First-principles data

C16H4F6P2Te2 in P-1 | SCAN0 | calculated smallest direct gap: 2.562 eV
Zn4SSe2Te in Pmm2, at p = 1 GPa | DFT-PBEsol (remark: doubtful: the k-mesh, or the interpolation on it, may be too coarse) | mean electronic relative permittivity: 7.664
MgCoZn4O6 in P3 | DFT-r2SCAN (remark: doubtful: it includes the strain energy of another functional's geometry) | energy of formation: -1.78 eV/atom
Hf2FeSi in Pmmn | MACE-MPA-0 (machine-learned potential) (remark: without LO-TO splitting) | top optical phonon: 352 cm-1
AgAuNiSn in P3m1, at p = 10 GPa | DFT-HSE06 (remark: doubtful) | mean Fermi velocity: 5.686 10⁵ m/s
Sc2Bi2Sb2Te9 in Cm, at 4 GPa | DFT (LDA) | calculated band gap: 0.38 eV
Ge3ZrO8 in P-42m | DFT-PBEsol | energy of formation: -2.05 eV/atom
Y2MnZrS6 in R3, spins up-up-down | LDA+U | net moment: 0.17 μB/atom
HfZrTi2O8 in P-42m | DFT-PBEsol | volume: 10.3 Å³/atom
LaCrSi in P4/nmm | DFT-PBEsol | density: 5.899 g/cm³ | mean distance to the nearest neighbour: 2.663 Å | lattice constant a: 4.227 Å | lattice constant c: 6.899 Å | mean distance from the Cr site to its 4 nearest neighbours: 2.459 Å
IrRu7 in Fm-3m, shear strain of +1.5% between the [110] and [001] directions | DFT-r2SCAN | density of states within about 0.2 eV of the Fermi level: 0.966 states/eV per atom | energy relative to the unstrained cell: 2.613 meV/atom | shear stress: 4.032 GPa
Ti2TaNbNi2Ge10 in I4/mmm | SevenNet-l3i5 (machine-learned potential) | energy of formation: -0.12 eV/atom